DFT results

Zn2In2GaGe (P1), -0.8% biaxial strain in the (001) plane
functional: HSE06
remark: doubtful: this method may have relaxed the cell to another structure than the given one
density of states within about 0.2 eV of the Fermi level: 0.304 states/eV per atom
energy relative to the unstrained cell: 0.937 meV/atom
mean in-plane stress, positive in tension: -0.817 GPa

Ni5CoPd3Pt (Pmm2)
functional: r2SCAN
density of states within about 0.2 eV of the Fermi level: 1.001 states/eV per atom
spin polarisation near the Fermi level: -69.66 %
largest spin moment on one atom: 2.119 μB

orthorhombic Zr3Ni4Ge2Si2 (Immm), (010) in-plane biaxial strain of +3%, no out-of-plane cell relaxation
functional: LDA
density of states within about 0.4 eV of the Fermi level: 0.449 states/eV per atom

tetragonal Ac2La4O8IBr (I4/mmm)
functional: r2SCAN
lattice constant a: 5.902 Å
lattice constant c: 19.57 Å
density: 6.551 g/cm³
mean distance to the nearest neighbour: 2.531 Å